Simulation summary

| formula | case | method | length of the Hf-C bond being cleaved [Å] | breaking-bond Hf-C MBO | length of the Si-H bond being cleaved [Å] | breaking-bond Si-H MBO | incipient Hf–H bond distance [Å] | Mayer bond order of the developing hafnium–hydrogen bond |
|---|---|---|---|---|---|---|---|---|
| transition state of the gas-phase reaction HfCp2Cl2 + SiH(OSiH3)3 → HfHCpCl2 + Si(OSiH3)3(cyclo[CHCHCHCHCH]) | singlet path; second reactant: a molecular model of a hydride; surface modeled: silica | ωB97X-D3(BJ) | 2.53 | 0.74 | 1.61 | 0.45 | 1.94 | 0.46 |